When the Sc-doped Σ5 (001) twist grain boundary of bcc Mo (solute coverage 1.01 atoms/nm²) is calculated with DFT-PBEsol (remark: the same calculation in r2SCAN missed its lab check), the segregation energy from its most stable site in bulk Mo (negative if bound) (most stable site) is -0.33 eV.